DFT results

Task: estimate the r²SCAN+rVV10 result for tricarbonyl(trimethylenemethane)ruthenium adsorbed on a full inhibitor layer of (dimethylamino)trimethylsilane (bound by SiMe3(NMe2) → SiC3H9* + C2H6N*; 1.1 per nm²), less one molecule per cell, on Mo(110), with half a layer of O in threefold hollows (2×1) (1.82 nm² cell).
Answer: minimum interatomic distance between C of the adsorbed molecule and Mo of the substrate surface 3.27 angstrom, z(Ru, precursor) − z(top heavy atom, undisturbed layer) 1.3 angstrom and Q_Bader(adsorbate) 0.01 e